Computed values

r2SCAN meta-GGA run on TiCa5N4F2 in #38 finished: max. thickness-shear k² = 35.8 %, max. e31,f (clamped film) = 1.78 C m⁻², maximum piezoelectric energy-harvesting figure of merit (FOM) = 24.5 GPa
r²SCAN+rVV10 and r²SCAN run on ordered Mg0.5Cd0.5Se in #8 finished: max. thickness-shear k² = 4.7 %, max. e31,f (clamped film) = 0.39 C m⁻², maximum piezoelectric energy-harvesting figure of merit (FOM) = 2.0 GPa
r2SCAN meta-GGA run on MgAg2SiSe3S in #8 finished: max. thickness-shear k² = 4.1 %, max. e31,f (clamped film) = 0.31 C m⁻², maximum piezoelectric energy-harvesting figure of merit (FOM) = 1.3 GPa
r²SCAN+rVV10 and PBEsol+U run on AgMnInTe3 in Cm finished: max. thickness-shear k² = 0.4 %, max. e31,f (clamped film) = 0.10 C m⁻², maximum piezoelectric energy-harvesting figure of merit (FOM) = 0.1 GPa
r2SCAN meta-GGA run on ordered Mg0.5Cd0.5S in #8 finished: max. thickness-shear k² = 4.8 %, max. e31,f (clamped film) = 0.34 C m⁻², maximum piezoelectric energy-harvesting figure of merit (FOM) = 1.7 GPa
r2SCAN meta-GGA run on ordered Mg0.5Cd0.5SiAs2 in #82 finished: max. thickness-shear k² = 0.3 %, max. e31,f (clamped film) = 0.12 C m⁻², maximum piezoelectric energy-harvesting figure of merit (FOM) = 0.1 GPa
r²SCAN+U and HSE06 run on SnZrMnO6 in #102 finished: max. thickness-shear k² = 0.0 %, max. e31,f (clamped film) = 0.12 C m⁻², maximum piezoelectric energy-harvesting figure of merit (FOM) = 0.09 GPa
r2SCAN meta-GGA run on Cu2Y2O2TeSe in #99 finished: max. thickness-shear k² = 0.6 %, max. e31,f (clamped film) = 0.14 C m⁻², maximum piezoelectric energy-harvesting figure of merit (FOM) = 0.12 GPa
r2SCAN meta-GGA run on Y4Ba3O9 in #155 finished: max. thickness-shear k² = 0.1 %, max. e31,f (clamped film) = 0.24 C m⁻², maximum piezoelectric energy-harvesting figure of merit (FOM) = 0.3 GPa
r²SCAN+rVV10 and r²SCAN run on Na2HPO3·5H2O in Pmn21 finished: max. thickness-shear k² = 3.1 %, max. e31,f (clamped film) = 0.07 C m⁻², maximum piezoelectric energy-harvesting figure of merit (FOM) = 0.13 GPa
r²SCAN+rVV10 and r²SCAN run on Zn5Te4Se in P3m1 finished: max. thickness-shear k² = 0.2 %, max. e31,f (clamped film) = 0.09 C m⁻², maximum piezoelectric energy-harvesting figure of merit (FOM) = 0.1 GPa
r2SCAN meta-GGA run on SbO2 in #33 finished: max. thickness-shear k² = 2.8 %, max. e31,f (clamped film) = 0.67 C m⁻², maximum piezoelectric energy-harvesting figure of merit (FOM) = 2.5 GPa
r2SCAN meta-GGA run on VRhSn in F-43m finished: max. thickness-shear k² = 12.2 %, max. e31,f (clamped film) = 2.17 C m⁻², maximum piezoelectric energy-harvesting figure of merit (FOM) = 11.4 GPa
r2SCAN meta-GGA run on ordered ZnSe0.5S0.5 in #160 finished: max. thickness-shear k² = 0.1 %, max. e31,f (clamped film) = 0.06 C m⁻², maximum piezoelectric energy-harvesting figure of merit (FOM) = 0 GPa
r2SCAN meta-GGA run on wurtz-stannite CdAg2SiS4 finished: max. thickness-shear k² = 6.6 %, max. e31,f (clamped film) = 0.49 C m⁻², maximum piezoelectric energy-harvesting figure of merit (FOM) = 3.0 GPa
r²SCAN+rVV10 and r²SCAN run on Cd4SeS3 in Pmn21 finished: max. thickness-shear k² = 5.7 %, max. e31,f (clamped film) = 0.47 C m⁻², maximum piezoelectric energy-harvesting figure of merit (FOM) = 2.6 GPa
r2SCAN meta-GGA run on ordered Ba0.5Ca0.5Ga2O4 in #44 finished: max. thickness-shear k² = 5.7 %, max. e31,f (clamped film) = 0.69 C m⁻², maximum piezoelectric energy-harvesting figure of merit (FOM) = 4.4 GPa
r2SCAN meta-GGA run on GaZn2SbO6 in #146 finished: max. thickness-shear k² = 0.9 %, max. e31,f (clamped film) = 0.46 C m⁻², maximum piezoelectric energy-harvesting figure of merit (FOM) = 1.2 GPa
r2SCAN meta-GGA run on zinc-blende Ge0.5Si0.5 finished: max. thickness-shear k² = 0.0 %, max. e31,f (clamped film) = 0.04 C m⁻², maximum piezoelectric energy-harvesting figure of merit (FOM) = 0 GPa
r²SCAN+rVV10 and r²SCAN run on ordered Ga0.2Al0.8Sb in #44 finished: max. thickness-shear k² = 0.3 %, max. e31,f (clamped film) = 0.11 C m⁻², maximum piezoelectric energy-harvesting figure of merit (FOM) = 0.1 GPa
r²SCAN+rVV10 and r²SCAN run on NaBaBi in P-62m finished: max. thickness-shear k² = 0.5 %, max. e31,f (clamped film) = 0.14 C m⁻², maximum piezoelectric energy-harvesting figure of merit (FOM) = 0.14 GPa
r2SCAN meta-GGA run on CsZn2BO3Cl2 in #155 finished: max. thickness-shear k² = 1.3 %, max. e31,f (clamped film) = 0.17 C m⁻², maximum piezoelectric energy-harvesting figure of merit (FOM) = 0.68 GPa
r2SCAN meta-GGA run on Cu4HfS4 in I-42m finished: max. thickness-shear k² = 0.1 %, max. e31,f (clamped film) = 0.12 C m⁻², maximum piezoelectric energy-harvesting figure of merit (FOM) = 0.2 GPa
r²SCAN+rVV10 and r²SCAN run on CrCu2Se4 in #121 finished: max. thickness-shear k² = 0.7 %, max. e31,f (clamped film) = 0.11 C m⁻², maximum piezoelectric energy-harvesting figure of merit (FOM) = 0.12 GPa
r2SCAN meta-GGA run on catamarcaite (Cu6GeWS8) finished: max. thickness-shear k² = 0.0 %, max. e31,f (clamped film) = 0.02 C m⁻², maximum piezoelectric energy-harvesting figure of merit (FOM) = 0 GPa
r²SCAN and HSE06 run on CrSrSeO6 in #5 finished: max. thickness-shear k² = 7.2 %, max. e31,f (clamped film) = 0.78 C m⁻², maximum piezoelectric energy-harvesting figure of merit (FOM) = 4.8 GPa
r2SCAN meta-GGA run on ordered Mg0.5Hg0.5S in #33 finished: max. thickness-shear k² = 5.8 %, max. e31,f (clamped film) = 0.54 C m⁻², maximum piezoelectric energy-harvesting figure of merit (FOM) = 2.8 GPa
r²SCAN+rVV10 and r²SCAN run on Ge4SiS6 in #9 finished: max. thickness-shear k² = 9.3 %, max. e31,f (clamped film) = 0.40 C m⁻², maximum piezoelectric energy-harvesting figure of merit (FOM) = 1.6 GPa
r2SCAN meta-GGA run on Ca2InAlS5 in Cmc21 finished: max. thickness-shear k² = 3.2 %, max. e31,f (clamped film) = 0.18 C m⁻², maximum piezoelectric energy-harvesting figure of merit (FOM) = 0.23 GPa
r2SCAN meta-GGA run on wurtzstannite ZnCu2SiSe4 finished: max. thickness-shear k² = 0.1 %, max. e31,f (clamped film) = 0.08 C m⁻², maximum piezoelectric energy-harvesting figure of merit (FOM) = 0.1 GPa
r2SCAN meta-GGA run on Y2Si3O3N4 in P-421m finished: max. thickness-shear k² = 1.5 %, max. e31,f (clamped film) = 0.45 C m⁻², maximum piezoelectric energy-harvesting figure of merit (FOM) = 1.7 GPa
r²SCAN+rVV10 and r²SCAN run on In2ZnTe2Se2 in #1 finished: max. thickness-shear k² = 1.5 %, max. e31,f (clamped film) = 0.19 C m⁻², maximum piezoelectric energy-harvesting figure of merit (FOM) = 0.36 GPa